First-principles data

Sc2MnZrO6 (R3) by rigid-ion Morse (force field) => elastic constant C44 87.90 GPa, Poisson's ratio (Hill average) 0.298, longitudinal speed of sound in a polycrystal 7.939 km/s, transverse speed of sound in a polycrystal 4.261 km/s, elastic Debye temperature 616.5 K